Calculated properties

formula  space group  system  method  result
YScIn2N4  I4/mmm  at 4 GPa  HSE06  ΔV/V0 -2.023 %
Hf₃VC₄  Pm3̄m, #221  -  LDA  mean atomic volume 11.2 Å³ per atom